{"compound": "tetragonal HfTa2C3", "space_group": "I4/mmm", "system": "(110)-oriented surface, slab thickness = 9.0 Å", "method": "DFT (PBE)", "electronic DOS in a window of about ±0.2 eV centered on the Fermi energy [states/eV per atom]": 0.217}
{"compound": "rhombohedral AsPI6", "space_group": "R3", "method": "PBE+D3(BJ)", "formation enthalpy [eV per atom]": -0.46}
{"compound": "orthorhombic ordered Zr0.25Ti0.75O2", "space_group": "C222", "system": "neutral titanium vacancy (V_{Ti}) (site 2 of 2), 36-atom supercell", "method": "DFT (PBEsol)", "remark": "doubtful", "largest single-site spin moment (m_max) [μB]": 0.805}
{"compound": "trigonal In3GaSe3S", "space_group": "P3m1", "system": "neutral gallium self-interstitial (Ga_{i}), 32-atom supercell", "method": "PBE+D3(BJ)", "calculated maximum bandgap in the neighbourhood of the Fermi energy [eV]": 0.630, "calculated energy gap between occupied and unoccupied states [eV]": 0.000}
{"compound": "rhombohedral VF3", "space_group": "R-3c", "method": "BLYP", "largest single-site spin moment (m_max) [μB]": 1.870}
{"compound": "corundum-type Ti2O3", "system": "(0001)-oriented surface, slab thickness = 4.6 Å", "experimental value": "Ti2O3 (R-3c): work function 3.9 eV (single crystal, (10-12) face, UHV cleaved)", "method": "DFT (PBE)", "vacuum work function [eV]": 3.28}
{"compound": "monoclinic Pd2Ni5", "space_group": "C2/m", "system": "(100)-oriented surface, slab thickness = 4.0 Å", "method": "DFT (LDA)", "total magnetic moment per atom [μB/atom]": 0.62}
{"compound": "trigonal ordered In0.5Ga0.5Sb", "space_group": "P3m1", "method": "DFT (PBEsol)", "atomic volume [Å3/atom]": 31.4}
{"compound": "orthorhombic Pt2GaSb", "space_group": "Pmn2_1", "system": "(100)-oriented surface, slab thickness = 3.8 Å", "method": "WC", "electronic DOS in a window of about ±0.2 eV centered on the Fermi energy [states/eV per atom]": 0.634}
{"compound": "trigonal NbMoAs2", "space_group": "P-3m1", "system": "neutral arsenic-on-niobium antisite (As_{Nb}) (site 1 of 2), 32-atom supercell", "method": "TPSS", "electronic DOS in a window of about ±0.4 eV centered on the Fermi energy [states/eV per atom]": 0.458}
{"compound": "rhombohedral ordered Sn0.2Si0.8C", "space_group": "R3m", "system": "antimony-on-silicon substitution (Sb_{Si}) (site 2 of 4), sublattice concentration 1/12", "method": "DFT (r2SCAN)", "calculated energy gap between occupied and unoccupied states [eV]": 0.000}
{"compound": "monoclinic Sn6Ge3Si5", "space_group": "Cm", "method": "r²SCAN+rVV10", "remark": "doubtful: it includes the strain energy of another functional's geometry", "formation enthalpy [eV per atom]": 0.12}
{"compound": "α-quartz GeO2", "space_group": "P3_221", "method": "DFT (PBEsol)", "remark": "doubtful", "directionally averaged hole effective mass (harmonic mean) [m0]": 5.216}
{"compound": "monoclinic AlInGa4P4As2", "space_group": "Cm", "method": "HSE06@PBE", "calculated energy band gap [eV]": 1.99}
{"compound": "rhombohedral GeSb2Se4", "space_group": "R-3m", "method": "PET-OMAD-S (machine-learned potential)", "remark": "doubtful: it relaxed to a cell whose proportions differ from the given one's by over 8%", "c44 [GPa]": 17.99, "polycrystalline Poisson's ratio ν (Hill average)": 0.376, "longitudinal wave speed c_L in a polycrystal [km s⁻¹]": 3.317, "shear sound speed (polycrystalline) [km s⁻¹]": 1.479, "Debye temperature from elastic constants [K]": 173.2}
{"compound": "1T-TiSe2", "space_group": "P-3m1", "system": "sheet, 3 layers", "method": "DFT (LDA)", "vacuum work function [eV]": 5.58}
{"compound": "hexagonal Cu3Sn", "space_group": "P6_3/mmc", "system": "cobalt-on-copper substitution (Co_{Cu}), 8.33% Co doping", "method": "DFT (LDA)", "remark": "doubtful", "total magnetic moment per cell [μB]": 0.456, "largest single-site spin moment (m_max) [μB]": 0.410}
{"compound": "rhombohedral Hf2Ti2CN3", "space_group": "R3m", "method": "PET-OMat-S (machine-learned potential)", "G_H [GPa]": 156.6, "E_Hill [GPa]": 388.5, "c11 [GPa]": 454.9, "c12 [GPa]": 145.9, "c13 [GPa]": 152.2, "c33 [GPa]": 437.3}
{"compound": "monoclinic LaGdY10", "space_group": "Cm", "method": "DFT (PBEsol)", "formation enthalpy [eV per atom]": 0.01}
{"compound": "Hf3MoW2N6", "space_group": "P-62m", "method": "DFT (PBEsol)", "atomic volume [Å3/atom]": 10.6}
{"compound": "rhombohedral TiGa3O6", "space_group": "R3", "method": "DFT (PBEsol)", "electronic DOS in a window of about ±0.4 eV centered on the Fermi energy [states/eV per atom]": 0.327, "spin polarization near E_F [%]": 88.41, "largest single-site spin moment (m_max) [μB]": 0.587}
{"compound": "polar orthorhombic HfO2", "space_group": "Pca2_1", "system": "(100)-oriented surface, slab thickness = 10.5 Å", "method": "DFT (LDA)", "E_vac − E_VBM [eV]": 7.22}
{"compound": "Te4Se5", "space_group": "P1", "method": "DFT (PBEsol)", "formation enthalpy [eV per atom]": -0.02}
{"compound": "monoclinic NaLaCd4P4", "space_group": "P2/m", "system": "(100)-oriented surface, slab thickness = 21.0 Å", "method": "DFT (LDA)", "electron affinity (EA) [eV]": 3.80}
{"compound": "orthorhombic RbO", "space_group": "Immm", "method": "PBE+D3(BJ)", "calculated energy band gap [eV]": 1.87}
{"compound": "trigonal TiSiC2", "space_group": "P3m1", "system": "(11-20)-oriented surface, slab thickness = 9.7 Å", "method": "DFT (LDA)", "remark": "doubtful: it includes the strain energy of another functional's geometry", "surface energy γ [J/m2]": 2.20}
{"compound": "triclinic Pb2Sn2S3Se", "space_group": "P1", "system": "neutral lead vacancy (V_{Pb}) (next to 5 S and 1 Se), relative to the pure elements, supercell of 32 atoms", "method": "PET-OMAD-S (machine-learned potential)", "ΔE_f [eV]": 1.01}
{"compound": "rhombohedral In2NAs", "space_group": "R3m", "method": "DFT (PBEsol)", "formation enthalpy [eV per atom]": 0.14}
{"compound": "dhcp Al", "space_group": "P63/mmc", "system": "neutral Al interstitial, 36-atom cell, from the pure elements", "method": "LAK", "remark": "doubtful: it includes the strain energy of another functional's geometry", "ΔE_f [eV]": 3.94}
{"compound": "BePdF6", "space_group": "R-3", "method": "DFT (PBE)", "frequency of the lowest Γ-point optical mode (negative values denote imaginary frequencies) [1/cm]": 160.3}
{"compound": "monoclinic ZnSnAsP", "space_group": "Cc", "system": "(010)-oriented surface, slab thickness = 4.1 Å", "method": "DFT (r2SCAN)", "E_vac − E_VBM [eV]": 5.42}
{"compound": "tetragonal ordered Ga0.25Al0.75N", "space_group": "P-42m", "system": "neutral aluminum vacancy (V_{Al}) (site 1 of 2), (001) biaxial strain ε = -3%, 32-atom cell, relative to the pure elements", "method": "DFT (PBEsol)", "ΔE_f [eV]": 9.47}